Computed values

orthorhombic Hf2CaSrO6 (space group Pmc2_1) by r²SCAN => ⟨V_Bader⟩(Sr) 15.9 Å³, ⟨V_Bader⟩(Ca) 12.1 Å³, ⟨V_Bader⟩(Hf) 9.8 Å³, ⟨V_Bader⟩(O) 14.0 Å³
monoclinic Fe2NiSe4 (space group Cm) by r²SCAN => ⟨V_Bader⟩(Ni) 11.1 Å³, ⟨V_Bader⟩(Fe) 10.9 Å³, ⟨V_Bader⟩(Se) 24.2 Å³
KEuMnH6 (space group F-43m) by r²SCAN => ⟨V_Bader⟩(K) 17.7 Å³, ⟨V_Bader⟩(Eu) 20.9 Å³, ⟨V_Bader⟩(Mn) 10.8 Å³, ⟨V_Bader⟩(H) 9.8 Å³
monoclinic In2Cu2Ca (space group C2/m) by r²SCAN => ⟨V_Bader⟩(Ca) 15.2 Å³, ⟨V_Bader⟩(Cu) 18.4 Å³, ⟨V_Bader⟩(In) 26.8 Å³
hexagonal Sr3Ba3Sb4As2 (space group P-62m) by r²SCAN+rVV10 => ⟨V_Bader⟩(Ba) 30.4 Å³, ⟨V_Bader⟩(Sr) 23.1 Å³, ⟨V_Bader⟩(Sb) 51.2 Å³, ⟨V_Bader⟩(As) 44.0 Å³
rhombohedral WKCs2F6 (space group R-3m) by r²SCAN+U => ⟨V_Bader⟩(Cs) 37.4 Å³, ⟨V_Bader⟩(K) 17.6 Å³, ⟨V_Bader⟩(W) 13.5 Å³, ⟨V_Bader⟩(F) 16.9 Å³
C40 tungsten disilicide by r²SCAN => ⟨V_Bader⟩(W) 15.1 Å³, ⟨V_Bader⟩(Si) 12.5 Å³
C14H8N2O8 (space group P-1) by r²SCAN+rVV10 => ⟨V_Bader⟩(C) 7.7 Å³, ⟨V_Bader⟩(H) 4.6 Å³, ⟨V_Bader⟩(O) 17.3 Å³, ⟨V_Bader⟩(N) 11.3 Å³